DFT results

Formula & Space group & Theory & Site magnetic moment (max.) [μ_B] & μ_0M_s [T] & Absolute value of the spin polarization at EF [%] & Energy gain of the FM state over the most stable alternative spin configuration [meV per magnetic atom] \\
\hline
Cu2IrO4 & P2/m & DFT-r2SCAN & 0.56 & 0.00 & 0.00 & -16 \\